| crystal | case | functional | remark | Co 2p3/2 CLS relative to the substrate component [eV] |
|---|---|---|---|---|
| bare Co(0001) | surface Co atom (bonded to H and 9 Co; level with the adsorbate-free surface's top heavy atom; one of 3 alike) beside reacted HBr (split into Br (on Co) and H (on Co)), coverage 1.19 per nm² | PBEsol ΔSCF on r2SCAN+rVV10 geometries | other products may be lower; about the mean of a spin-split line | -0.16 |
| clean Si-Co-Si trilayer-terminated CoSi2(111) | surface Co atom (bonded to 7 Si, and to C of the adsorbate; 0.6 Å below the adsorbate-free surface's top heavy atom) beside intact adsorbed COS, coverage 0.91 per nm² | PBEsol ΔSCF on r2SCAN+rVV10 geometries | its lab check passed, but had no case like this; at best metastable, as a reacted form is lower | 0.32 |